PBEsol on HSE06 geometries run on beta-Si3N4 [P63/m], Mn on Si's site, charge 0, spin 3/2, about Cs symmetry, nucleus: N with 2 Si at 1.69 to 1.72 Å and 1 Mn at 1.85 Å, 1.85 Å from the atom with the most spin, mean of 2 alike finished: isotropic ¹⁴N hyperfine coupling a = 1.71 MHz, axial ¹⁴N hyperfine coupling b (A∥ = a + 2b) = 0.80 MHz, quadrupole coupling eQVzz/h of ¹⁴N = -0.93 MHz, net spin on the atom (in its Voronoi cell) = 0.102 electrons